SevenNet-l3i5 (machine-learned potential) run on Cs2K2HgAs2 (R-3m), neutral Cs-on-K antisite, 28-atom cell, from the pure elements finished: formation energy = 0.06 eV
PBEsol+DMFT run on Cs2MoBr6 (Fm-3m), neutral Cs vacancy, 36-atom cell finished: long-time d-shell moment in the paramagnet (maximum over sites) = 1.673 μB, max. d-shell μ_inst = 2.199 μB
AM05+SOC run on scheelite-type BaWO4 (I41/a) finished: calculated maximum bandgap in the neighbourhood of the Fermi energy = 4.673 eV, calculated gap between the highest occupied and lowest unoccupied levels = 4.673 eV
HSE run on Pt2Au (I4/mmm), (100) surface, 5.6 Å film (remark: doubtful: it includes the strain energy of another functional's geometry) finished: surface energy = 1.74 J m-2
r²SCAN run on tetragonal BaMoFeP2(100) surface (I-4m2, #119), 7.7 Å film (remark: doubtful: it includes the strain energy of another functional's geometry) finished: surface energy = 1.47 J m-2
HSE run on orthorhombic InGa2As3 (C2221, #20) finished: calculated Eg^dir = 0.858 eV
r²SCAN run on Ti2CoCu (Fm-3m) finished: ΔHf = -0.15 eV per atom
LDA run on TaGe2 (P6222), (11-20) surface, 6.6 Å film finished: WF = 4.50 eV
GGA-PBEsol run on monoclinic CsAu3Se2 (C2/m, #12) finished: Hill-averaged shear modulus GH = 6.23 GPa, polycrystalline Young's modulus (Hill) = 16.15 GPa, ν_VRH = 0.295, longitudinal wave velocity of the polycrystalline aggregate = 1.615 km/s, speed of sound (shear waves, polycrystal) = 0.870 km/s, ΘD (elastic) = 93.45 K
PET-OMat-S (machine-learned potential) run on La3Ni8Sn (Cm), neutral Sn-on-Ni antisite (site 3 of 4), 36-atom cell, from the pure elements finished: formation energy = 0.32 eV
HSEsol run on Hf2Ti3CN4 (I4mm) finished: N(E) within ~0.2 eV of EF = 0.309 states/eV per atom
GGA-PBEsol run on tetragonal Sr2Cu3Ga4Ge (P-4m2, #115), Sn dopant on a Ge site (Sn_Ge), 1 in 4 finished: substitution energy E_sub = 0.05 eV
r²SCAN run on trigonal Ta15BiGa8C8 (P3m1, #156) finished: N(E) within ~0.4 eV of EF = 0.343 states/eV per atom
r²SCAN run on tetragonal Ni8Cu (I4/mmm, #139), neutral Ni-site vacancy (V_Ni) (next to 1 Cu and 11 Ni), 27-atom cell finished: N(E) within ~0.4 eV of EF = 1.123 states/eV per atom, degree of spin polarisation around EF = -73.21 %, net μ_spin per cell = 16.77 μB, maximum site-projected spin moment = 0.816 μB
HSE06+D3(BJ) run on monoclinic ZrTi2Sn2Se10 (C2/m, #12), freestanding sheet, 1 layer finished: calculated electronic band gap = 0.85 eV
r²SCAN run on monoclinic Mg6Pt5Ag (P2/m, #10) finished: shortest interatomic contact = 2.714 angstrom